Calculated properties

Compound & System & Method & Remark & ΔE_rxn (electronic) [eV] & ΔG_rxn (200 °C, each gas at 1 bar) [eV] & ΔG_rxn (300 °C, each gas at 1 bar) [eV] & ΔG_rxn (400 °C, each gas at 1 bar) [eV] \\
\hline
the reaction TiCpCl3(g) + 4 SiH2Cl2(g) → TiSi2(s) + CpH(g) + 2 SiCl2(g) + 7 HCl(g) & - & rev-vdW-DF2 & this method missed its lab check, putting depositions too far uphill & 8.74 & 5.36 & 4.70 & 4.04 \\
WF6(g) + 3 CH3CH2OH(g) → W(s) + 3 CH3CHO(g) + 6 HF(g) & - & r2SCAN+rVV10//rev-vdW-DF2 & this method missed its lab check, putting depositions too far uphill & 6.02 & 2.08 & 1.35 & 0.62 \\
reaction Al(CH3)3(g) + RuO4(g) → RuAl(s) + 3 CO(g) + 9/2 H2(g) + 1/2 O2(g) & - & r2SCAN+rVV10//rev-vdW-DF2 & this method missed its lab check, putting depositions too far uphill & 0.93 & -3.45 & -4.18 & -4.92 \\
reaction Ni(iPr-amd)2(g) + 4 AlH3(N(CH3)3)(g) → NiAl3(s) + AlH2(iPr-amd)(g) + 4 N(CH3)3(g) + 2 CH3CHCH2(g) + CH3CN(g) + 9/2 H2(g) + NH3(g) & iPr-amd: N,N'-diisopropylacetamidinate & optB88-vdW//rev-vdW-DF2 & this method missed its lab check, putting depositions too far uphill & -0.66 & -6.91 & -8.11 & -9.31 \\